Simulation summary

HISS gives O-vacancy defect near the interface of an amorphous SiO₂ film on amorphous InGaZnO₄ (model #2) (z = 2.9 Å into a-SiO₂ (z = 0 at interface 1), bonding neighbors: 2 Si) (remark: one site in one model; a metastable level in HSE06; the defect moves or rebonds away from this site; includes a wider rearrangement of the stack; not converged with the cell's size; the same calculation in HSE06 missed its lab check) a (+2/+1) charge transition level above the VBM of amorphous InGaZnO₄ of 2.84 eV.